Lu₂S₂Te in No. 71 by GGA-PBEsol => average volume per atom 27.2 Å^3/atom
PbGe₃Se₂Te₂ in No. 8 by GGA-PBEsol => mass per unit volume 6.750 g/cm3, mean NN distance 2.765 Å, cell parameter along the b axis 4.138 Å, lattice parameter c 7.235 Å, β (conventional cell) 99.70 °, mean bond length between the Pb site and its 6 nearest neighbours 3.096 Å
Pd₈Te in No. 139 by GGA-PBEsol => lowest q = 0 optical phonon frequency ν_opt (minus sign if imaginary) 78.93 1/cm
YSbV₂O₈ in No. 119 by vdW-DF3-opt2 (remark: without LO-TO splitting) => highest Γ-point phonon frequency 875 1/cm
ordered Co₂Si₀.₅Ge₀.₅ in No. 74, lattice parameters set to Pd₄SiGe values by MACE-MPA-0 (machine-learned potential) (remark: without LO-TO splitting) => highest Γ-point phonon frequency 292 1/cm
Na₂PbCdCl₆ in No. 146 by GGA-PBEsol => ε∞ (isotropic average) 3.506, orientationally averaged refractive index in the long-wavelength limit 1.873, linear birefringence (e-ray index minus o-ray index) 0.008
Sb₃O₄Br in No. 123 by mTASK => lowest photon energy hν with α ≥ 10 μm⁻¹ 3.647 eV, R at 589 nm 17.87 %, index of refraction n for 589 nm light 2.464, optical extinction coefficient at a wavelength of 589 nm 0.000, index of refraction n for 193 nm light 2.495, optical extinction coefficient at a wavelength of 193 nm 1.449
LaCuGa₂Al in No. 44, lattice parameters set to LaPtGa₂Al values by HISS+SOC => theoretical Eg 0.00 eV
B2 PdIn, -0.8% uniaxial deformation along [110] by GGA-PBEsol => lowest q = 0 optical phonon frequency ν_opt (minus sign if imaginary) 141.8 1/cm
KSeAsS in No. 9 by HSE => ΔHf -0.71 eV per atom
NaCaLuH6 in P-6, -1.5% biaxial strain in the (0001) plane by HSE => theoretical Eg 4.21 eV
fluorite-type PtSn2 in Fm-3m, +2% biaxial strain in the (111) plane, other dimensions held by r²SCAN (remark: without LO-TO splitting) => highest Γ-point phonon frequency 133 1/cm